Calculated properties

With rev-vdW-DF2, we obtain for adsorption of Co(acac)3 on bare Cu(111) (coverage 0.67 per nm², intact) (remark: partly dissociated, with a bond stretched by over 18%) a d_min(Co_ads-Cu_surf) of 2.57 Å.